| Formula | Symmetry | Case | Method | E_surf [J m⁻²] |
|---|---|---|---|---|
| Zr5AlPb2 | #140 | (100) facet, top layer Zr, then Pb | r2SCAN | 1.45 |
| Ba3GaO5 | #140 | (101) facet, top layer half a layer of O, then Ba | r2SCAN | 0.65 |
| BaTeF6 | #43 | (010) facet, top layer F, then F | r2SCAN | 0.28 |
| Cu2HgSiSe4 | #121 | (001) facet, top layer half a layer of Cu, then 2 Se | r2SCAN | 0.29 |
| BiSiSe3 | #148 | (0001) facet, top layer 3 Se, then Si | r²SCAN+rVV10 | 0.13 |
| chromium titanium aluminum carbide (TiCr2AlC2) | #194 | (10-12) facet, top layer Cr, then half a layer of Al2C2, Cr, C and 2 Ti | r2SCAN | 2.26 |
| stannite CuZn2GaSe4 | - | (001) facet, top layer half a layer of Zn, then 2 Se | r2SCAN | 0.57 |
| NaYTiO4 | #57 | (211) facet, top layer Na2O, then 2 O | r2SCAN | 1.14 |